Computed values

We ran r²SCAN+rVV10 on a surface Al atom (bonded to 9 Al, and to Mo of the adsorbate; 0.1 Å below the adsorbate-free surface's top heavy atom) beside intact adsorbed MoCl5 on bare Al(111) (coverage 0.91 per nm²) (remark: may be in another magnetic state) and found that its minimum Al–Al bond length is 2.71 Å, its d_max(Al–Al) is 2.89 Å and its substrate–adsorbate bond distance d(Al–Mo) is 2.75 Å.